Crystal  Space group  System  Functional  Remark  Result
indium arsenide (InAs)  F4̄3m  isotropic in-plane tensile strain, (111) orientation, out-of-plane lattice spacing optimized  r²SCAN  -  average in-plane true stress at 0.8% biaxial strain 0.95 GPa; average in-plane true stress at 2% biaxial strain 2.27 GPa; average in-plane true stress at 4% biaxial strain 4.22 GPa; average in-plane true stress at 6% biaxial strain 5.82 GPa; average in-plane true stress at 8% biaxial strain 7.10 GPa; average in-plane true stress at 10% biaxial strain 8.11 GPa
platinum dialuminide (PtAl₂)  Fm3̄m  CaF2 prototype, biaxial strain εxx = εyy > 0 with σzz = 0, z normal to (100)  RPBE  past the first instability in r2SCAN  average in-plane true stress at 24% biaxial strain 19.9 GPa; average in-plane true stress at 26% biaxial strain 19.9 GPa; average in-plane true stress at 28% biaxial strain 19.7 GPa; average in-plane true stress at 30% biaxial strain 19.4 GPa